DFT results

adsorbed H2 on Al-terminated RuAl(100) carrying 22.3 pre-adsorbed O per nm², slab cell with a surface area of 1.07 nm² by rev-vdW-DF2 (remark: this method missed its lab check on clean surfaces; the surface itself rearranges; may include a further rebuilding of the surface) -> energy of adsorption (negative = exothermic) -0.06 eV, adsorption energy penalty vs. the clean surface (positive = weaker binding) -0.01 eV
pyridine adsorbed on bare zinc-blende ZnS(110), undissociated, 0.82 molecules/nm² by HSE06-D3//r2SCAN+rVV10 (remark: the same calculation in r2SCAN+rVV10 missed its lab check) -> adsorption energy, defined as E(adsorbate/surface) − E(surface) − E(free adsorbate) -1.34 eV
CH3NCH2 on the θ-CuAl2(101) surface terminated by Al and Cu by RPBE//rev-vdW-DF2 (remark: the same calculation in rev-vdW-DF2 missed its lab check) -> energy of adsorption (negative = exothermic) -0.69 eV, formation energy taking CH4(g), NH3(g) and H2(g) as reference states 2.63 eV
Al(CH3)3 on Al/Rh-terminated RhAl(110) at an initial Al adatom coverage of 15.8 × 10¹⁴ cm⁻², slab cell with a surface area of 1.01 nm² by rev-vdW-DF2 (remark: this method missed its lab check on clean surfaces) -> energy of adsorption (negative = exothermic) -1.12 eV, adsorption energy penalty vs. the clean surface (positive = weaker binding) 0.35 eV
chlorine atom adsorbed on Co/Si-terminated CoSi (100) at a CH3 precoverage of 6.8 per nm², slab cell with a surface area of 1.17 nm² by RPBE//rev-vdW-DF2 (remark: the same calculation in rev-vdW-DF2 missed its lab check on clean surfaces) -> energy of adsorption (negative = exothermic) -2.39 eV, adsorption energy penalty vs. the clean surface (positive = weaker binding) 0.62 eV
adsorbed Rh(CH2CHCH2)3 on Rh(211) with preadsorbed CH2CHCH2 at 2.2 per nm², slab cell with a surface area of 1.78 nm² by RPBE//rev-vdW-DF2 (remark: the same calculation in rev-vdW-DF2 missed its lab check on clean surfaces) -> energy of adsorption (negative = exothermic) 1.78 eV
iPrOH adsorbed on a free monolayer of WS2, undissociated, 0.72 molecules/nm² by HSE06-D3//r2SCAN+rVV10 (remark: not checked against measurements) -> adsorption energy, defined as E(adsorbate/surface) − E(surface) − E(free adsorbate) -0.43 eV
AlH2F adsorbed on Al-terminated Ni2Al3(10-11) by RPBE//rev-vdW-DF2 (remark: the same calculation in rev-vdW-DF2 missed its lab check) -> energy of adsorption (negative = exothermic) -1.86 eV, formation energy relative to Al(s), HF(g) and H2(g) -2.28 eV
Si2Cl6 adsorbed on chlorinated rutile TiO2(110), with 2.6 terminal Cl and 2.6 bridging Cl per nm², coverage 0.87 per nm², intact by ωB97M-V//r2SCAN+rVV10 (remark: not checked against measurements; depends on the slab's thickness) -> adsorption energy, defined as E(adsorbate/surface) − E(surface) − E(free adsorbate) -0.77 eV
ZnEt2 adsorbed on hydroxylated monoclinic ZrO2(-111), with 2.3 terminal OH, 2.3 bridging OH and 2.3 H2O per nm², undissociated, 0.75 molecules/nm² by rev-vdW-DF2//r2SCAN+rVV10 (remark: not checked against measurements) -> adsorption energy, defined as E(adsorbate/surface) − E(surface) − E(free adsorbate) -0.57 eV
HBr adsorbed on bare β-Si3N4(10-10), coverage 0.76 per nm², intact by rev-vdW-DF2//r2SCAN+rVV10 (remark: not checked against measurements; at best metastable, as a reacted form is lower in r2SCAN+rVV10) -> adsorption energy, defined as E(adsorbate/surface) − E(surface) − E(free adsorbate) -0.66 eV
Si2Cl6 adsorbate on a bare hexagonal La2O3(0001) slab, undissociated, 0.83 molecules/nm² by HSE06-D3//r2SCAN+rVV10 (remark: not checked against measurements; at best metastable, as a reacted form is lower in r2SCAN+rVV10) -> adsorption energy, defined as E(adsorbate/surface) − E(surface) − E(free adsorbate) -2.63 eV
NO adsorbed on H-terminated Si(110), with one H on each top Si atom, undissociated, 0.80 molecules/nm² by rev-vdW-DF2//r2SCAN+rVV10 (remark: not checked against measurements; at best metastable, as a reacted form is lower in r2SCAN+rVV10) -> adsorption energy, defined as E(adsorbate/surface) − E(surface) − E(free adsorbate) -0.12 eV
Mo(CO)6 on the bare GaN(10-10) surface, undissociated, 1.01 molecules/nm² by ωB97M-V//r2SCAN+rVV10 (remark: not checked against measurements) -> adsorption energy, defined as E(adsorbate/surface) − E(surface) − E(free adsorbate) -2.15 eV
AlH3(N(CH3)3) adsorbed on Al/Sc-terminated Al3Sc(111) precovered with 5.2 I per nm², slab cell with a surface area of 1.16 nm² by optB88-vdW//rev-vdW-DF2 (remark: the same calculation in rev-vdW-DF2 missed its lab check on clean surfaces; the layer rearranges into a higher form than its reference, and a lower one may exist) -> energy of adsorption (negative = exothermic) -1.19 eV
adsorbed CoH(PF3)4 on Si-terminated CoSi2(111) carrying 8.1 pre-adsorbed H per nm², slab cell with a surface area of 1.49 nm² by RPBE//rev-vdW-DF2 (remark: the same calculation in rev-vdW-DF2 missed its lab check on clean surfaces; the layer has a lower arrangement that the search missed) -> energy of adsorption (negative = exothermic) 0.12 eV, adsorption energy penalty vs. the clean surface (positive = weaker binding) -0.15 eV